Calculated properties

Within GGA-PBEsol, ordered Mg0.5Cd0.5Zn2Rh4Ge [I4/mmm, no. 139] is found to have a V/N of 14 Å3/atom. Within vdW-DF3-opt2, Ti6CoSe2 [P-62m, no. 189] is found to have a V/N of 15 Å3/atom.